| crystal | symmetry | system | method | result |
|---|---|---|---|---|
| Si3C | Imm2 | on the lattice of Ge3C | r²SCAN | mean distance to the nearest neighbour 2.094 Å; mean distance from the Si site to its 4 nearest neighbours 2.308 Å |
| monoclinic Ga4N3P | Pm | with the lattice vectors of Al4N3P | r²SCAN | mean distance to the nearest neighbour 1.956 Å; mean distance from the Ga site to its first shell of neighbours 1.956 Å |
| c-trizirconium tetranitride | - | +2% biaxial strain parallel to (001), zero out-of-plane strain | HSE | mean distance to the nearest neighbour 2.193 Å; shortest distance from N to its first shell of neighbours 2.189 Å; longest distance from N to its first shell of neighbours 2.738 Å |
| monoclinic Ag2Al | C2/c | with the lattice vectors of Ag2In | GGA-PBEsol | mean distance to the nearest neighbour 2.905 Å; mean distance from the Al site to its 12 nearest neighbours 2.957 Å |
| trigonal InAlBP3 | P3m1 | with the lattice vectors of InAlBAs3 | r²SCAN | mean distance to the nearest neighbour 2.293 Å; mean distance from the P site to its first shell of neighbours 2.417 Å |
| cubic HfVW2 | F-43m | with the lattice vectors of NbVW2 | r²SCAN | mean distance to the nearest neighbour 2.732 Å; mean distance from the Hf site to its 8 nearest neighbours 2.732 Å |
| rhombohedral Al3B2NP4 | R3m | with the lattice vectors of Ga3B2NP4 | r²SCAN | mean distance to the nearest neighbour 2.016 Å; mean distance from the Al site to its first shell of neighbours 2.148 Å |
| Rb2FCl | R-3m | on the lattice of Cs2FCl | HSE | mean distance to the nearest neighbour 3.205 Å; mean distance from the Rb site to its 6 nearest neighbours 3.273 Å |
| In2SnS5 | P1 | on the lattice of In2SnSe5 | HSE | mean distance to the nearest neighbour 2.409 Å; mean distance from the S site to its first shell of neighbours 2.488 Å |
| monoclinic Na2TlInBr4 | P2/m | +3% strain along the [100] axis, no transverse cell relaxation | HSE | mean distance to the nearest neighbour 3.133 Å; shortest distance from Br to its first shell of neighbours 3.056 Å; longest distance from Br to its first shell of neighbours 3.383 Å |
| rhombohedral ordered Ga0.5Al0.5BN2 | R3m | +2% biaxial strain parallel to (0001), zero out-of-plane strain | r²SCAN | mean distance to the nearest neighbour 1.675 Å; shortest distance from B to its first shell of neighbours 1.516 Å; longest distance from B to its first shell of neighbours 1.523 Å |
| InZrAg | P63/mmc | on the lattice of MgZrAg | r²SCAN | mean distance to the nearest neighbour 2.833 Å; mean distance from the In site to its 11 nearest neighbours 3.013 Å |
| wurtzite BeSe | P63mc | +4.5% shear strain between [1-100] and [11-20] | r²SCAN | mean distance to the nearest neighbour 2.218 Å; shortest distance from Be to its first shell of neighbours 2.218 Å; longest distance from Be to its first shell of neighbours 2.256 Å |
| KTaO3 | Pm-3m | +2.4% shear strain between [110] and [001] | GGA-PBEsol | mean distance to the nearest neighbour 2.153 Å; shortest distance from O to its first shell of neighbours 1.993 Å; longest distance from O to its first shell of neighbours 1.993 Å |
| trigonal hafnium molybdate | P-3m1 | -3.6% biaxial strain parallel to (0001), zero out-of-plane strain | HSE06+D3 | mean distance to the nearest neighbour 1.760 Å; shortest distance from Mo to its first shell of neighbours 1.694 Å; longest distance from Mo to its first shell of neighbours 1.759 Å |
| tetragonal TaCuGeSi | P4/nmm | with the lattice vectors of HfCuGeSi | r²SCAN | mean distance to the nearest neighbour 2.571 Å; mean distance from the Ta site to its 12 nearest neighbours 2.869 Å |
| orthorhombic AuAlSSe | I212121 | with the lattice vectors of AgAlSSe | r²SCAN | mean distance to the nearest neighbour 2.365 Å; mean distance from the Au site to its 4 nearest neighbours 2.627 Å |
| rhombohedral Lu3MoO6 | R-3 | with the lattice vectors of Y3MoO6 | GGA-PBEsol | mean distance to the nearest neighbour 2.159 Å; mean distance from the Lu site to its 6 nearest neighbours 2.255 Å |
| tetragonal TiAlCu2 | P4/nmm | with the lattice vectors of TiNiCu2 | r²SCAN | mean distance to the nearest neighbour 2.473 Å; mean distance from the Al site to its 10 nearest neighbours 2.589 Å |
| tetragonal Sr2ZnTe2F2 | P-4m2 | +3.6% biaxial strain parallel to (100), zero out-of-plane strain | r²SCAN | mean distance to the nearest neighbour 2.603 Å; shortest distance from Te to its first shell of neighbours 2.703 Å; longest distance from Te to its first shell of neighbours 2.739 Å |
| LiSi2As3 | Imm2 | on the lattice of LiSi2P3 | r²SCAN | mean distance to the nearest neighbour 2.278 Å; mean distance from the As site to its 4 nearest neighbours 2.313 Å |
| CaGaAsO | P63mc | on the lattice of CaAlAsO | r²SCAN | mean distance to the nearest neighbour 2.119 Å; mean distance from the Ga site to its first shell of neighbours 1.861 Å |
| Na3InI2Cl4 | P-1 | +3% biaxial strain in the (001) plane, other dimensions held | HSE | mean distance to the nearest neighbour 2.732 Å; shortest distance from Cl to its first shell of neighbours 2.579 Å; longest distance from Cl to its first shell of neighbours 3.189 Å |
| trigonal Sc2PdAl6 | P-3m1 | with the lattice vectors of Y2PdAl6 | r²SCAN | mean distance to the nearest neighbour 2.657 Å; mean distance from the Sc site to its 18 nearest neighbours 3.333 Å |
| tetragonal Ti3Mn2Fe | P4/mmm | +3% biaxial strain parallel to (001), zero out-of-plane strain | GGA-PBEsol | mean distance to the nearest neighbour 2.592 Å; shortest distance from Fe to its first shell of neighbours 2.591 Å; longest distance from Fe to its first shell of neighbours 2.591 Å |
| tetragonal YNiHgGe2 | I-4m2 | +2.25% biaxial strain parallel to (001), zero out-of-plane strain | r²SCAN | mean distance to the nearest neighbour 2.662 Å; shortest distance from Hg to its first shell of neighbours 2.586 Å; longest distance from Hg to its first shell of neighbours 2.586 Å |
| trigonal SnCdS2 | P3m1 | with the lattice vectors of SnHgS2 | r²SCAN | mean distance to the nearest neighbour 2.820 Å; mean distance from the Cd site to its 10 nearest neighbours 3.642 Å |
| cadmium silicon diphosphide chalcopyrite | - | +1.5% strain along the [100] axis, no transverse cell relaxation | HSE | mean distance to the nearest neighbour 2.344 Å; shortest distance from Si to its first shell of neighbours 2.263 Å; longest distance from Si to its first shell of neighbours 2.267 Å |
| MgAl2O4 | Cmcm | +2.25% uniaxial strain along [100], other dimensions held | r²SCAN | mean distance to the nearest neighbour 1.911 Å; shortest distance from O to its first shell of neighbours 1.840 Å; longest distance from O to its first shell of neighbours 2.027 Å |
| cubic NiCo3 | Pm-3m | with the lattice vectors of MoCo3 | r²SCAN | mean distance to the nearest neighbour 2.519 Å; mean distance from the Ni site to its 12 nearest neighbours 2.519 Å |
| Au3In | Pmm2 | on the lattice of Au3Ag | r²SCAN | mean distance to the nearest neighbour 2.889 Å; mean distance from the In site to its 12 nearest neighbours 2.915 Å |
| monoclinic MgCd2SeSTe | Cm | +3% biaxial strain parallel to (001), zero out-of-plane strain | HSE | mean distance to the nearest neighbour 2.617 Å; shortest distance from Mg to its first shell of neighbours 2.501 Å; longest distance from Mg to its first shell of neighbours 2.823 Å |